zinc-blende GaAs in F-43m, Ga on As's site next to Ga on As's site, charge 0, spin 1, about Cs symmetry, nucleus: As with 4 Ga at 2.44 to 2.46 Å, 4.11 Å from the atom with the most spin, mean of 2 alike
functional: DD-PBE0 on HSE06 geometries
remark: the ground state is unsure
quadrupole coupling eQVzz/h of ⁷⁵As: 14.8 MHz
net spin on the atom (in its Voronoi cell): 0.038 electrons